Computed values

| Formula | Symmetry | System | Method | Remark | Result |
|---|---|---|---|---|---|
| Ru(dmpd) adsorbed on Ru(10-11) | - | dmpd: 2,4-dimethylpentadienyl | RPBE//rev-vdW-DF2 | the same calculation in rev-vdW-DF2 missed its lab check | E_form (ref. Ru(s), CH4(g), H2(g)) 7.33 eV |
| ferroelectric Pca2_1 Hf0.5Zr0.5O2(001) film sandwiched between W(110) electrodes under short-circuit conditions | - | ordered-alloy slab of 8 cation planes, bcc W strained to fit the slab, abrupt single-domain approximation, all terminating cations at the upper interface exchanged for Y with 1/2 O taken out there for each, downward polarization with respect to cubic fluorite | PBEsol on r2SCAN+rVV10 geometries | not checked against measurements | change in electron barrier height at the top interface relative to the stoichiometric interface 0.91 eV |
| the gas-phase dissociation C2F5COF → CF3CF2CO + F | - | parent molecule: pentafluoropropionyl fluoride | B2GP-PLYP-D3(BJ)//ωB97X-D3(BJ) | not checked against measurements | BDE at 0 K 4.94 eV |
| AlCo | Pm-3m | V_Co–Cl complex, Cl with 8 Al and 5 Co neighbors, incl. vacancy formation, μ_Cl from HCl with H2 released, μ_Co from pure Co | PBEsol on rescaled r2SCAN geometries | not checked against measurements; run without spin, though r2SCAN would give the crystal moments | energy of solution ΔE_sol (ZPE not included) 5.00 eV; solution energy including r2SCAN zero-point energy 4.99 eV |
| gas-phase reaction Sc(iBu)Cl2 → ScCl2 + iBu | - | - | PBE0-D3(BJ) | not checked against measurements | BDE_298 280.1 kJ/mol; ΔS of reaction at T = 298 K and p = 1 bar 185 J/(mol K) |
| O vacancy next to 2 N incorporated in place of 2 O near the interface of an amorphous SiO2 film on amorphous InGaZnO4 in model 2 | - | 0.5 Å from interface 1 on the amorphous InGaZnO4 side | TASK | one site in one model; the glass itself may hold the carrier; the same calculation in HSE06 missed its lab check | ε(+1/0) − E_VBM, a-InGaZnO4 0.70 eV |
| the reactant complex of the gas-phase silylation CuCl + Si2H6 → Cu(SiH3) + SiH3Cl | - | singlet | ωB97X-D3(BJ) | - | entropy relative to the separated reactants at 298 K and 1 bar -131.3 J/(mol K); r(Cu–H) for the extra bond linking the two reactants 1.61 Å; Mayer bond order (MBO) of the additional Cu–H bond linking the reactants 0.37; overall charge on the first reactant's atoms by Hirshfeld (stockholder) partitioning -0.08 e |
| the gas-phase reaction cyclo[C(CH2CH3)CH2CH2CHCHCH] → cyclo[C(CH2)CH2CH2CHCHCH] + CH3 | - | - | a collision-limit estimate on ωB97M(2)//PBE0-D3(BJ) with Lindemann falloff | not checked against measurements | upper bound on the rate constant as log10(k/s⁻¹), 300 °C, 100 Pa N2 -7.9 |
| the gas-phase dissociative ionization e⁻ + Ir(Me-amd) → Ir + Me-amd⁺ (rearranged) + 2 e⁻ | - | Me-amd: N,N'-dimethylacetamidinato | ωB97M-V//ωB97X-D3(BJ) | not checked against measurements; includes a large, rough spin-orbit shift | reaction threshold energy from thermochemistry at 0 K 11.10 eV |
| gaseous GeH(OMe)3 | - | name: trimethoxygermane | ωB97M-V//ωB97X-D3(BJ) | the ion is at best metastable | Ge(4p) character of the attached electron's orbital at the anion's equilibrium geometry 38 %; O(2p) character of the attached electron's orbital at the anion's equilibrium geometry 30 %; Ge(4s) character of the attached electron's orbital at the anion's equilibrium geometry 20 %; H(1s) character of the attached electron's orbital at the anion's equilibrium geometry 4 %; r_rms (added-electron orbital, anion at its optimized geometry) 1.9 Å |
| amorphous Ga-Zn oxide (Ga:Zn = 1:2) | - | Zn atom (neighbours O at 1.92, 1.95, 2.00 and 2.12 Å; nearest metal Zn at 2.77 Å; 5.04 Å from the defect) at an O vacancy (charge +1; the missing O was bonded to 1 Ga and 3 Zn; nearest metals Ga at 2.0 Å, Zn at 2.1 Å, Zn at 2.3 Å, Zn at 2.4 Å and Zn at 3.5 Å) | HSE06 on r2SCAN geometries | not checked against measurements; a learned potential made the glass; the isotropic part lacks core polarization; this form is never the stable one in HSE06 | isotropic ⁶⁷Zn hyperfine coupling constant 14.9 MHz; smallest-magnitude ⁶⁷Zn A-tensor principal component 14.2 MHz; intermediate-magnitude ⁶⁷Zn A-tensor principal component 14.5 MHz; principal ⁶⁷Zn hyperfine coupling constant of largest magnitude 16.1 MHz |
| N on O's site in amorphous InGaZnO4 | - | at an O site originally bonded to Ga at 1.82 Å, Zn at 2.01 Å, In at 2.11 Å | HSE06 (relaxed in HSE06) | a learned potential made the glass; not checked against measurements, and a related check on crystals missed; the RPA puts such levels lower in energy; one site in one model | transition level (-1/+1) below E_c 0.99 eV |
| amorphous phase of In-Ga-Zn-O with 2:1:3 cation stoichiometry | - | In atom (bonded to 5 O at 2.05 to 2.22 Å), sample 2, generated by quenching, no defect introduced | r2SCAN | such values missed their lab check, which had only other elements; a learned potential made the glass | C_Q(¹¹⁵In) -310 MHz; η (EFG) 0.79 |
| silicon-rich hydrogenated amorphous silicon nitride (SiN:H) with 13% H (modelled as Si52N56H16) | - | reaction Si-N + H2O → Si-OH + H-N of one molecule with one Si-N bond, at one 1.75 Å bond picked for a low transition state, with the attacked Si bonded to 3 N and 1 Si, and the leaving N to 1 H and 2 Si at angles of 109° and 123° to the bond | r2SCAN on r2SCAN+rVV10 geometries | not checked against measurements; the glass is a bond-switching model | pre-reactive complex energy relative to the separated reactants (free molecule and empty glass) -0.35 eV |
| 4H-SiC(0001), with one OH on each top Si atom | - | etch step (*C)3Si(OH) + HBr(g) → (*C)2SiBr(OH) + *CH (HBr breaking the Si-C back bond), 0.98 nm² cell | transition-state theory on r2SCAN+rVV10 | this method missed its lab check on barriers; on the hexagonally stacked one of this polytype's two terraces | log base 10 of the number of barrier crossings per second per open site from the gas at 25 °C and 1 Torr -56.4; log base 10 of the number of barrier crossings per second per open site from the gas at 250 °C and 1 Torr -31.4; log base 10 of the number of barrier crossings per second per open site from the gas at 600 °C and 1 Torr -18.0; log10 of the elementary-step rate constant in s⁻¹ from the adsorbed state at T = 25 °C -51.4; log10 of the elementary-step rate constant in s⁻¹ from the adsorbed state at T = 250 °C -24.3; log10 of the elementary-step rate constant in s⁻¹ from the adsorbed state at T = 600 °C -10.0 |
| elementary step AlH3(N(CH3)3)* → AlH2(N(CH3)3)* + H* over the Al/Ir-terminated IrAl(110) slab | - | - | harmonic transition-state theory on rev-vdW-DF2 | this method missed its lab check on barriers; a bond is so stretched that an adsorbate may be little more than its pieces; it probably has a faster way to split | log10 of the backward rate constant in site⁻¹ s⁻¹ at 300 °C and unit coverages 10.3 |